Q: What does r²SCAN give for the (110) surface of Li3LaTi2Nb2O12 (Pn-3)?
A: The surface energy is 1.29 J m⁻².

Q: What does r²SCAN+rVV10 give for the (110) face of orthorhombic ScIrSe3 (scandium iridium selenide) (Pna21)?
A: The surface energy is 0.83 J m⁻².

Q: What does Boltzmann equation in r²SCAN give for GeSi8As7 (P2/m)?
A: The relative coherence contribution to the lattice thermal conductivity at room temperature (BTE, r2SCAN) is 0.41 %, the lattice thermal conductivity anisotropy κ_max/κ_min at room temperature (r2SCAN) is 38.8, the minimum over directions of the r2SCAN lattice thermal conductivity (LTC) at room temperature is 1.34 W/mK, the mean relative phonon linewidth at room temperature (r2SCAN) is 0.4 % and the orientation-averaged phonon thermal conductivity at room temperature from r²SCAN Boltzmann transport calculations is 25.26 W/mK.

Task: estimate the r²SCAN result for rhombohedral intermetallic LiPd2Be15 (R-3m).
Answer: electrical resistivity due to phonon scattering at room temperature in the direction of highest conductivity (r²SCAN plus any spin-orbit coupling correction) 14.08 uOhm cm

Q: What does r²SCANh give for cubic Ca6GeO8 (Fm-3m)?
A: The formation energy from the elements is -2.96 eV/atom.

Task: estimate the Boltzmann equation in r²SCAN+rVV10 result for tetragonal AgAlAuInTe4 (I-4) (temperature: 300).
Answer: mean phonon Γ/ω at room temperature (r2SCAN BTE) 10.31 %

Q: What does Meep, on r²SCAN with the gap of HSE06 give for tetragonal Bi2Hf4Ir5RhSb4Ti2 (P-4m2)?
A: The ER of the wire-grid polarizer (WGP) at 365 nm is 52.8 dB and the wire-grid transmission for the passed polarisation at 365 nm is 56 %.

Q: What does r²SCAN give for orthorhombic Zn3Ga2Te4 (zinc gallium telluride) (Pmm2)?
A: The ion-clamped dielectric constant (r²SCAN) is 10.06.

Task: estimate the r²SCAN, at 0 K, by one route result for tetragonal perovskite O3SnTi.
Answer: spontaneous polarization 148.5 μC/cm2

Task: estimate the r²SCAN result for the (111) surface of Si11As4 (F-43m) (remark: may be polar).
Answer: surface energy 1.34 J m⁻²

Task: estimate the r²SCAN result for monoclinic Ti4N3 (titanium nitride) (P2/c).
Answer: formation energy from the elements -1.78 eV/atom

Task: estimate the r²SCAN result for TmCuTe2 (P2/m).
Answer: shear modulus 23 GPa and Young's modulus (Y) 60 GPa

Task: estimate the G0W0@r²SCAN result for monoclinic H4Si3 (P21/m).
Answer: G0W0-corrected r2SCAN minimum direct band gap 3.97 eV and difference between the direct and fundamental band gaps (G0W0 from r2SCAN) 0.00 eV

Task: estimate the strained cells' stresses (r²SCAN+rVV10) result for SnGeS2 (P21/m).
Answer: input longitudinal modulus for the AMSET calculation 62 GPa

Task: estimate the r²SCAN result for triclinic Ba4O24Rb2Sb2Sn7 (P-1).
Answer: mass density 5.62 g/cm3 and cohesive energy Ec 4.80 eV/atom

Q: What does r²SCAN give for Hf3B2C2 (R-3m)?
A: The r2SCAN square-wire resistivity ρ (w = 8 nm, T = 300 K) is 39.7 uOhm cm.

Q: What does r²SCAN give for the (001) surface of MgSnN2 (Pna21) (remark: may be polar)?
A: The surface energy is 2.20 J m⁻².

Task: estimate the r²SCAN+rVV10 result for the (110) surface of KBeBAs2 (I-4m2).
Answer: surface energy 0.31 J m⁻²

Q: What does r²SCAN+U give for monoclinic NO20TaW5 (Cm)?
A: The formation energy from the elements is -2.05 eV/atom.

Q: What does r²SCAN give for rhombohedral InGaO3 (indium gallium oxide) (R-3)?
A: The formation energy from the elements is -1.93 eV/atom.

Q: What does r²SCAN give for monoclinic O5Sb2Sr2 (P21/m)?
A: The net magnetic moment μ is 0.00 μB per atom.

Task: estimate the r²SCAN result for a (102)-oriented orthorhombic intermetallic Y3NiRh2 surface (Pnma) (no spin).
Answer: surface energy 1.28 J m⁻²

Q: What does r²SCAN give for the (01-18) face of rhombohedral Cs6ZnTl6Ge6 (cesium zinc thallium germanide) (R-3m)?
A: The surface energy is 0.16 J m⁻².

Task: estimate the r²SCAN+rVV10 result for tetragonal C2S2Si3 (P-4m2).
Answer: mass density 2.82 g/cm3, formation energy ΔEcp relative to the most competing phases 88 meV per atom and cohesive energy Ec 5.57 eV/atom